* C54 TiGe2 [Fddd], (010) surface, 4.3 Å film: DFT (r2SCAN) average DOS within approximately ±0.2 eV of the Fermi level 0.614 states/eV per atom
* Po [R-3m]: PBEsol+SOC average DOS within approximately ±0.2 eV of the Fermi level 0.554 states/eV per atom, average vF 12.95 10⁵ m/s
* Ca3Mg4Sc [P4/mmm], (110) surface, 8.0 Å film: hybrid DFT (HSE06) average DOS within approximately ±0.2 eV of the Fermi level 0.842 states/eV per atom
* Y6C2NTe3(010) [C2/m], 16.9 Å film: r2SCAN+SOC average DOS within approximately ±0.2 eV of the Fermi level 0.356 states/eV per atom
* Nb8Au(100) [I4/mmm], 4.8 Å film: hybrid DFT (HSE06) average DOS within approximately ±0.2 eV of the Fermi level 0.575 states/eV per atom
* HfZr2Zn3(110) [P4/mmm], 7.0 Å film: r2SCAN+SOC average DOS within approximately ±0.2 eV of the Fermi level 0.987 states/eV per atom
* TiNbCN(110) [C2/m], 7.8 Å film: DFT-PBEsol average DOS within approximately ±0.2 eV of the Fermi level 0.399 states/eV per atom
* Nb2CSe2 [P-3m1]: rVV10 average DOS within approximately ±0.2 eV of the Fermi level 0.216 states/eV per atom
* Ir4CuAl5(101) [P4/mmm], 8.8 Å film: DFT-PBEsol average DOS within approximately ±0.2 eV of the Fermi level 0.475 states/eV per atom
* NbIr2Cu, (100) slab, about 8 Å thick ({110} on the underlying tetragonal axes), with Ag for the outermost Cu: hybrid DFT (HSE06) average DOS within approximately ±0.2 eV of the Fermi level 0.537 states/eV per atom
* SrCa2Pd2 [P4/mbm], (100) surface, 11.8 Å film: DFT-PBEsol (remark: doubtful) average DOS within approximately ±0.2 eV of the Fermi level 0.376 states/eV per atom
* Mg4PdZn2, (0001) slab, about 7 Å thick (on the ordered crystal's own axes), with Cd for the outermost Mg: DFT (LDA) average DOS within approximately ±0.2 eV of the Fermi level 0.404 states/eV per atom
* TiV2C2(010) [Immm], 8.0 Å film: DFT (r2SCAN) average DOS within approximately ±0.2 eV of the Fermi level 0.533 states/eV per atom
* SrPd2Al(010) [Pmmn], 13.7 Å film: DFT (r2SCAN) (remark: doubtful) average DOS within approximately ±0.2 eV of the Fermi level 0.358 states/eV per atom
* Sr2Cu [I4/mmm], (100) surface, 9.5 Å film: DFT (r2SCAN) average DOS within approximately ±0.2 eV of the Fermi level 0.935 states/eV per atom
* RhCu4Al5 [P4/m]: DFT (r2SCAN) average DOS within approximately ±0.2 eV of the Fermi level 0.229 states/eV per atom
* SrLa2P [R3m]: r2SCAN+rVV10+SOC average DOS within approximately ±0.2 eV of the Fermi level 1.347 states/eV per atom, average vF 1.975 10⁵ m/s
* ZrNbTe4 [C2/m], 2D sheet, 2 layers: rev-vdW-DF2 average DOS within approximately ±0.2 eV of the Fermi level 0.592 states/eV per atom
* PdPtGe(100) [P4/nmm], 9.6 Å film: MS-B86bl (remark: doubtful) average DOS within approximately ±0.2 eV of the Fermi level 0.380 states/eV per atom
* MgGa2(110) [I4/mmm], 8.6 Å film: DFT (r2SCAN) average DOS within approximately ±0.2 eV of the Fermi level 0.375 states/eV per atom
* Cu2GeSTe2(100) [Imm2], 8.3 Å film: DFT-PBEsol average DOS within approximately ±0.2 eV of the Fermi level 0.586 states/eV per atom
* Ti(10-11) [P6/mmm], 15.9 Å film: DFT (r2SCAN) average DOS within approximately ±0.2 eV of the Fermi level 1.138 states/eV per atom
* CoCrP2 [P21/m]: HSE03 average DOS within approximately ±0.2 eV of the Fermi level 0.433 states/eV per atom
* BaAg4Zn4(001) [I4/m], 9.1 Å film: hybrid DFT (HSE06) (remark: doubtful) average DOS within approximately ±0.2 eV of the Fermi level 0.352 states/eV per atom